When an isolated sheet of 1T-HfSe2 (#164) (5-layer-thick film) is calculated with DFT (LDA), the ionization potential is 5.52 eV.
We ran DFT (PBE) on ordered K0.5Na1.5Te (#115) and found that its density is 2.772 g/cm³, its mean distance to the nearest neighbour is 3.257 Å, its lattice constant a is 5.359 Å, its lattice constant c is 7.577 Å, its mean distance from K to its 4 nearest neighbours is 3.361 Å and its mean distance from Na to its 4 nearest neighbours is 3.257 Å.
We ran MACE-MPA-0 (machine-learned potential) on the Ga2CO(11-20) surface (#156) (5.0 Å thick film) and found that its surface energy is 0.88 J/m².
We ran optB86b-vdW on Rb2Hg7 (#164) and found that its density of states within about 0.4 eV of the Fermi level is 0.353 states/eV per atom.